Calculations on ZrCl in R3̄m with vdW-DF-cx yield an E_form of -1.4 eV per atom. In experiments on it, the formation enthalpy is -1.37 eV/atom (single crystal, 298.15 K). With PET-OMat, on slabs that it relaxed and DFT didn't, we obtain for Cd₂Ag₃ in P3̄m1 (face: (0 0 1)) an average surface energy of the equilibrium crystal shape from slabs relaxed only with a machine-learning potential of 0.47 J/m², an area fraction of the dominant facet family in the Wulff shape (slabs relaxed by MLIP only) of 45 %, a flatness of the Wulff polyhedron from surface slabs optimised solely by an ML potential of 1.27, an equilibrium morphology elongation from slabs optimized solely with a machine-learned force field of 1, a Wulff particle sphericity Ψ (slabs relaxed by MLFF only) of 0.89 and a percentage of {001} faces in the equilibrium morphology by area, from slabs optimized solely with a machine-learning force field of 33 %. With r2SCAN+rVV10, we obtain for the (001) surface of CaPb(OH)4 in P2/m a surface energy σ of 0.3 J/m². Calculations on Ni₂Y₃B₂N₃ in I4/mmm with r2SCAN yield a calculated band gap Eg of 0.0 eV. Calculations on Si: silicon with 2 C and 1 O added, and 2 Si removed, structure 5504a5 with PBEsol yield an energy relative to the initial configuration of -0.55 eV. Calculations on ScSiBr in P-3m1 with r2SCAN+rVV10 yield a theoretical density of 3.84 g/cm^3, a cohesion energy of 4.69 eV per atom and a DOS(EF) of 0.215 per eV per atom. With r2SCAN, we obtain for MoWSi₃ in P4/nmm an E_form of -0.4 eV per atom. Calculations on IrEuP (110) in P2₁3 with RPBE yield a RPBE energy barrier for N₂ dissociation from the molecularly adsorbed state of 2.86 eV, a RPBE energy barrier for dissociative chemisorption of N₂(g) of 2.15 eV, a DFT-RPBE energy of side-by-side N₂ dissociation products of 0.76 eV, a RPBE transition-state energy for N₂ dissociation of 2.15 eV and a non-dissociative N₂ adsorption energy with the RPBE functional of -0.70 eV. With HSE06, we obtain for Be₂Zn₃Te₅ in Imm2 a magnetization M of 0.0 μB/atom. Calculations on HF in the presence of trifluoroacetic acid (TFA) at 135 °C and 20000 Pa with B3LYP-D3(BJ) saddle energies with OrbMol vibrations in Eyring rates (remark: the pressure is the additive's, beside 1,000 Pa of HF) yield a relative contribution of the additive-assisted pathway to the total nitride etch rate of 1, a log10 of the nitride removal rate by etching (nm/min) of 0.40 and a decimal logarithm of the selectivity in favour of nitride of 8.49. With r2SCAN with spin-orbit coupling, ΔSCF scaled to measurement, we obtain for Lu₂CaO₄ in Pnma an A-band (¹S_0 → ³P_1) absorption energy EA of trivalent antimony of 3.52 eV and a Sb³⁺ emission band position of 2.04 eV. Calculations on ZrTa6B14 in P6/m (compare: mixture) with PBEsol yield a volume V from the PBE functional revised for solids (PBEsol) of 9.16 Å^3/atom and a PBEsol formation energy of -0.772 eV per atom.